DFT results

the reactant complex of the gas-phase abstraction Sb(N(CH3)2)3 + Cl → Sb(CH3NCH2)(N(CH3)2)2 + HCl (doublet) was studied in ωB97M-V//ωB97X-D3(BJ) (remark: not checked against measurements), where its enthalpy at 298 K relative to the separated reactants equals -163.4 kJ/mol.
the product complex of the gas-phase silylation TaBr5 + Si2Cl6 → Ta(SiCl3)Br4 + SiBrCl3 (singlet) was studied in PW6B95-D3(BJ)//ωB97X-D3(BJ) (remark: not checked against measurements), where its enthalpy at 298 K relative to the separated reactants equals -5.0 kJ/mol.
the reactant complex of the gas-phase ligand exchange SiH(N(CH3)2)3 + Zn(C2H5)2 → Si(CH2CH3)(N(CH3)2)3 + ZnH(C2H5) (spin singlet) was studied in ωB97M-V//ωB97X-D3(BJ) (remark: not checked against measurements), where its enthalpy at 298 K relative to the separated reactants equals -36.0 kJ/mol.
an intermediate of the gas-phase ligand exchange Ni(CH2CHCH2)Cp + SiH2I2 → NiCpI + SiH2ICH2CHCH2 (2S+1 = 1, sole reacting bonds present: Ni–C (reactant side), Ni–I (product side)) was studied in PBE0-D3(BJ)//ωB97X-D3(BJ) (remark: not checked against measurements), where its enthalpy at 298 K relative to the separated reactants equals 22.9 kJ/mol.